First-principles data

compound, space group, functional, result
Co3 Ir2, C2/m, DFT (r2SCAN), highest phonon frequency 248 cm-1; mean phonon frequency 164 cm-1; Debye temperature of the mean phonon frequency 314 K; widest phonon gap 0 cm-1
Cl2 Co2 O4 Sr3, I4/mmm, r2SCAN+U, highest phonon frequency 617 cm-1; highest longitudinal phonon frequency at gamma 577 cm-1; mean phonon frequency 232 cm-1; Debye temperature of the mean phonon frequency 445 K; widest phonon gap 0 cm-1; zero point energy 43.2 meV/atom